r2SCAN+rVV10 gives Ir (111)/Ga$_{2}$O$_{3}$ (010) (β-gallia type) a separation between the metal and substrate slabs of 2.04 Å.

r2SCAN+rVV10 predicts that Bi (0001)/β-YF3-type YF$_{3}$ (111) has a separation between the metal and substrate slabs of 2.38 Å.

r2SCAN+rVV10 gives V (110)/Ti-terminated 312 MAX-type Ti$_{3}$AlC$_{2}$ (0001) a separation between the metal and substrate slabs of 2.42 Å.

r2SCAN+rVV10 gives Pb(111) on Al2O3(100) (β-gallia structure) a separation between the metal and substrate slabs of 3.38 Å.

r2SCAN+rVV10 predicts that Pt (001)/orthorhombic perovskite-type NaTaO$_{3}$ (120) has a separation between the metal and substrate slabs of 1.92 Å.

r2SCAN+rVV10 gives Cr(110) on LaScO3(001) (orthorhombic perovskite structure) a separation between the metal and substrate slabs of 1.47 Å.

r2SCAN+rVV10 gives Cu (001)/X2 oxyorthosilicate-type Y$_{2}$SiO$_{5}$ (001) a separation between the metal and substrate slabs of 2.14 Å.

r2SCAN+rVV10 gives In (101)/scheelite-type CaWO$_{4}$ (001) a separation between the metal and substrate slabs of 2.81 Å.